DFT results

rev-vdW-DF2 gives InGaTe2 in P3m1 a density of states within about 0.4 eV of the Fermi level of 0.048 states/eV per atom.
DFT-r2SCAN predicts that the (10$\bar{1}$0) face of MgHfSn$_{2}$ in R$\bar{3}$m (d$_{slab}$ = 5.7 Å) has a surface energy of 0.9 J/m².
DFT (LDA) gives a neutral $\mathrm{Al_{Ga}}$ center in Zr$_{6}$GaAl in P$\bar{6}$m2 (48-atom cell, μ$_{i}$ = μ$_{i}$(pure element)) (remark: doubtful: it includes the strain energy of another functional's geometry) a formation energy of 0.1 eV.
DFT-r2SCAN predicts that Nb$_{6}$Mo$_{5}$Rh in Immm has a formation energy of -0.2 eV per atom.